compound & case & method & remark & result \\
\hline
a shorted capacitor of polar (Pca21) Hf0.5Zr0.5O2 (001) between Si-ended CoSi2(001) electrodes & 8 cation planes thick, ordered alloy, fluorite-type CoSi2 strained to fit the film, abrupt single-domain model, polarization counted from cubic fluorite, with 1/2 F added for each outermost cation at its top interface, polarized toward the top interface & PBEsol on r2SCAN+rVV10 geometries & not checked against measurements; the electrode is strained by up to 5.1% & E⊥ in the film (normal to the film plane, negative if opposing P) 0.1 MV/cm \\
a shorted capacitor of polar (Pca21) Hf0.5Zr0.5O2 (001) between Ti-ended TiN(111) electrodes & 8 cation planes thick, ordered alloy, rock-salt TiN strained to fit the film, abrupt single-domain model, polarization counted from cubic fluorite, with Y in place of all the outermost cations and 1/2 O removed for each outermost cation at its top interface, polarized toward the top interface & LDA on r2SCAN+rVV10 geometries & not checked against measurements & E⊥ in the film (normal to the film plane, negative if opposing P) -1.4 MV/cm \\
short-circuited Ru(0001)/Pca2_1-Hf0.5Zr0.5O2(111)/Ru(0001) heterostructure & 6 cation planes thick, ordered alloy, hcp Ru strained to fit the film, abrupt single-domain model, polarization counted from cubic fluorite, with Sr in place of all the outermost cations and 1 O removed for each outermost cation at its top interface, polarized toward the top interface & RPBE on r2SCAN+rVV10 geometries & not checked against measurements; rough, as the potential in the film isn't linear & E⊥ in the film (normal to the film plane, negative if opposing P) 7.0 MV/cm \\
short-circuited LaNiO3(001)/HfO2(001)/LaNiO3(001) capacitor with a polar Pca2_1 film and LaO-terminated electrodes & 8 cation layers thick, cubic perovskite LaNiO3 electrodes strained to the film, abrupt single-domain model, P relative to cubic fluorite & PBEsol on r2SCAN+rVV10 geometries & not checked against measurements; the electrode is strained by up to 6.6%; an electrode reconstructed & E⊥ in the film (normal to the film plane, negative if opposing P) -1.8 MV/cm \\
a shorted capacitor of wurtzite Al0.67Sc0.33N (0001) between Pt(111) electrodes & 8 cation planes thick, ordered alloy with zigzag chains of the rarer cation, fcc Pt strained to fit the film, abrupt single-domain model, with 1 N removed and 1 O added for each outermost cation at its top interface, polarized away from the top interface & LDA on r2SCAN+rVV10 geometries & not checked against measurements & E⊥ in the film (normal to the film plane, negative if opposing P) 2.0 MV/cm \\
tetragonal P4mm KNbO3(001) ferroelectric capacitor with Au(001) electrodes under short-circuit boundary conditions & 16 cation layers, NbO2-terminated bottom and KO-terminated top, fcc Au strained to match the film, abrupt interfaces, single domain, polarization up after spontaneous reversal from down & r2SCAN+rVV10 & not checked against measurements; sensitive to the k-mesh; a band edge is near the Fermi level in r2SCAN+rVV10, so carriers may spill into the film & E⊥ in the film (normal to the film plane, negative if opposing P) 4.2 MV/cm \\
a shorted capacitor of wurtzite AlN (0001) between Pt(111) electrodes & 8 cation planes thick, fcc Pt strained to fit the film, abrupt single-domain model, with 1/3 N removed for each outermost cation at its top interface, polarized away from the top interface & TASK on r2SCAN+rVV10 geometries & not checked against measurements; an electrode reconstructed & E⊥ in the film (normal to the film plane, negative if opposing P) 3.5 MV/cm \\
a shorted capacitor of tetragonal (P4mm) PbTiO3 (001) between Al(001) electrodes & 16 cation planes thick, ending in TiO2 below and PbO above, fcc Al strained to fit the film, abrupt single-domain model, polarized away from the top interface & PBEsol on r2SCAN+rVV10 geometries & not checked against measurements; an electrode reconstructed; sensitive to the k-mesh; carriers spilled into the film in r2SCAN+rVV10, so barriers and fields reflect a pinned band edge, not the interface & E⊥ in the film (normal to the film plane, negative if opposing P) -2.4 MV/cm \\
short-circuited Pd(111)/Pca2_1-Hf0.5Zr0.5O2(001)/Pd(111) heterostructure & ferroelectric: ordered alloy, 8 cation layers, single domain, electrodes: FCC Pd strained to the ferroelectric, interfaces: abrupt, polarization reference: cubic fluorite & r2SCAN+rVV10 & not checked against measurements; the electrode is strained by up to 5.4% & E⊥ in the film (normal to the film plane, negative if opposing P) 3.7 MV/cm \\
shorted metal-ferroelectric-metal structure of Pca2_1 Hf0.5Zr0.5O2(001) with O-terminated RuO2(100) as top and bottom electrodes & 8 cation planes thick, ordered alloy, rutile RuO2 strained to fit the film, abrupt single-domain model, polarization counted from cubic fluorite, with 1/2 O removed and 1/2 F added for each outermost cation at its top interface, polarized toward the top interface & LDA on r2SCAN+rVV10 geometries & not checked against measurements; an electrode reconstructed & E⊥ in the film (normal to the film plane, negative if opposing P) -7.0 MV/cm \\
shorted metal-ferroelectric-metal structure of Pca2_1 Hf0.5Zr0.5O2(001) with Ti-terminated TiC(111) as top and bottom electrodes & 8 cation monolayers, chemically ordered, rocksalt TiC epitaxially strained to the ferroelectric, atomically sharp interfaces, monodomain, P referenced to the Fm-3m fluorite phase & RPBE on r2SCAN+rVV10 geometries & not checked against measurements; the film became distorted at an interface & E⊥ in the film (normal to the film plane, negative if opposing P) -2.5 MV/cm \\
short-circuited capacitor of (001)-oriented monoclinic ZrO2 (space group P21/c) with (110)-oriented iridium electrodes & film of 8 cation layers held to the polar phase's cell, 2-fold axis a along the polar phase's long axis, face-centred cubic Ir in-plane strained to the film, abrupt, single domain & PBEsol on r2SCAN+rVV10 geometries & not checked against measurements & through-thickness electric field in the film (absolute value) 0.0 MV/cm \\